Compound  Symmetry  Case  Method  Remark  Result
MgAgAs-type ErPtSb  -  (100) surface plane, terminated by Pt over ErSb, from the bulk band edges  DFT (r2SCAN)  4f levels left out  E_vac − E_VBM 4.2 eV
CsNdTe₂ (cesium neodymium telluride)  R3̄m  (101̄4) surface plane, terminated by Te over CsNd  r²SCAN+rVV10  -  outward shift δz of outer Te atoms with respect to mid-slab 0.02 Å